crystal  theory  Re-I distance (new bond in the first product) [Å]  Re-I Mayer bond order (new bond in the first product)  Hirshfeld charge on the Re in the first product [e]  Al-F distance (new bond in the second product) [Å]  Al-F Mayer bond order (new bond in the second product)  Hirshfeld charge on the Al in the second product [e]
exchange reaction ReF6(g) + AlI3(g) → ReF5I(g) + AlFI2(g)  ωB97X-D3(BJ)  2.56  1.31  0.77  1.64  1.14  0.50